wurtzite GaN doped with 25% Nd on the cation sites (single-domain, fully relaxed Ga₃₆Nd₁₂N₄₈ supercell, one special quasi-random structure) was studied in HSE06 (remark: the same calculation in r2SCAN+rVV10 missed its lab check), where its piezoelectric coefficient d33 equals 8.0 pm/V, its piezoelectric coefficient d31 equals -4.1 pm/V, its piezoelectric coefficient d15 equals -6.2 pm/V and its substrate-clamped piezoelectric response d33,f along c equals 4.60 pm/V. the reaction Rh(CH2CHCHCH2)* + O* → Rh* + CH2CHCHCH2O* on Rh(211) was studied in rev-vdW-DF2 (remark: this method missed its lab check; the saddle is only one stage's, and another may be higher; DFT didn't follow the whole path), where its activation energy relative to the separately adsorbed reactants equals 1.89 eV. The reaction CoCp2 → Co(C5H5)* + C5H5* (CoCp2 = bis(cyclopentadienyl)cobalt) on bare (0001) face of cobalt (0.84 nm² surface unit cell, gas-phase pressure of 10 Pa) was studied in transition-state theory on r2SCAN+rVV10 (remark: this method missed its lab check on sticking probabilities; crowded by its periodic images; from a constrained structure, not a true saddle; the adsorbed molecule has a nearly broken bond; with estimated vibrations), where its Ea(from adsorbed state, 250 °C) in the Arrhenius rate law equals 0.77 eV, its log10 of the forward prefactor in s⁻¹ at 250 °C, with the adsorbed state as the initial state equals 13.0 and its common logarithm of the forward reaction rate coefficient (per second, from the adsorbed state) at 250 °C equals 5.5. a free-standing (111) film of 5 cation layers cut from polar orthorhombic (Pca21) ZrO2 (polar axis c, with 5 H2O taken up on each face per 46 Å² cell) was studied in r2SCAN+rVV10 (remark: not checked against measurements; some molecules are loosely bound and turn easily; sensitive to the arrangement of H), where its vacuum-level shift on going from the negatively to the positively polarised face equals -2.07 eV and its ionisation energy change ΔIE from the bare film (bulk band-edge reference, two-face average) equals -0.98 eV. A missing Mo atom in Al₈Mo₃ (space group C2/m, no. 12) (Wyckoff position 2a of Mo, monoclinic cell with β = 101°) was studied in r2SCAN + defect scattering theory (remark: not checked against measurements; only the initial slope, as a whole at.% may add far less; may not be converged with the cell's size), where its orientationally averaged specific residual resistivity (dilute limit) equals 194 μΩ cm per at.%, its residual resistivity increase per at.% of defects along [100], dilute limit equals 155 μΩ cm per at.%, its Δρ0,b/c in the dilute limit equals 316 μΩ cm per at.% and its c-axis residual resistivity per atomic percent in the dilute limit equals 120 μΩ cm per at.%. The 13 O atoms (those within 4 Å of the defect) at an O vacancy holding one H (charge +1; as H on metal; the missing O was bonded to 2 In and 2 Zn; nearest metals In at 2.1 Å, In at 2.3 Å, Zn at 2.5 Å, Zn at 3.1 Å and In at 3.7 Å) in amorphous In-Ga-Zn-O (In:Ga:Zn = 2:1:2) was studied in r²SCAN (remark: not checked against measurements; a learned potential made the glass; without the cell's charged background, about 0.2 eV higher per unit of positive charge), where its initial-state contribution to the mean oxygen 1s binding-energy shift from the same atoms in the absence of the defect equals 0.01 eV. Within RPBE-D3//r2SCAN+rVV10, W(NtBu)2(NMe2)2 adsorbed on bare Si(100), with buckled dimers (p(2×2)) (0.42 intact molecules per nm²) (remark: the same calculation in r2SCAN+rVV10 missed its lab check; the gap nearly closes, so it's sensitive to the cell and method) is found to have a binding energy to the surface (negative if bound) of -3.30 eV. An As dopant on an O site in tetragonal lead(II) titanate (space group P4mm, no. 99) (Wyckoff 1b site, 1-fold coordinated by Ti, mean neighbour distance 1.76 Å) was studied in HSE06 (remark: a further charge may be stable; not checked against measurements), where its max. stable charge state q equals 5 e and its minimum stable charge state equals -1 e. Within PBEsol, the Σ67 (337)[1-10] symmetric tilt grain boundary in fluorite CoSi2 (remark: not checked against measurements; may include another fault beside the boundary; a lower structure may exist; may depend on the cell's size) is found to have a work of separation of 3.43 J/m^2. Within r²SCAN, an O interstitial in alpha-aluminum(III) oxide (space group R3̄c, no. 167) (net charge 0 e) is found to have a 2-atom average of the O net atomic charge (Bader) at 2.4 Å from the defect center of -1.67 e, a q_Bader(O) for one atom 2.5 Å from the defect center of -1.67 e, a q_Bader(Al) for one atom 2.5 Å from the defect center of 2.51 e, a 2-atom average of the O net atomic charge (Bader) at 2.6 Å from the defect center of -1.67 e, a q_Bader(Al) for one atom 2.7 Å from the defect center of 2.51 e and a q_Bader(Al) for one atom 2.8 Å from the defect center of 2.51 e. interstitial boron at the Σ3 (112)[11̄0] symmetric tilt GB in RuAl (CsCl structure type) (solute coverage of one atom per 0.87 nm²) was studied in RPBE (remark: not checked against measurements), where its ΔW_sep per solute atom (Rice-Wang), solute at the most stable site of either fracture surface, negative for embrittlement equals -0.42 eV. the reaction Ta(N(CH3)2)3(NH)* + H* → Ta(N(CH3)2)2(NH)* + HN(CH3)2* on N-terminated ε-TaN(10-11) was studied in harmonic transition-state theory on optB88-vdW//rev-vdW-DF2 (remark: the same calculation in rev-vdW-DF2 missed its lab check on barriers; the saddle is only one stage's, and another may be higher; a much lower path may exist; DFT didn't follow the whole path), where its 200 °C forward rate constant per site at unit coverages, log10(k/s⁻¹) equals -8.7, its 300 °C forward rate constant per site at unit coverages, log10(k/s⁻¹) equals -4.9, its 400 °C forward rate constant per site at unit coverages, log10(k/s⁻¹) equals -2.3 and its log10 of the backward rate constant in site⁻¹ s⁻¹ at 300 °C and unit coverages equals -5.6.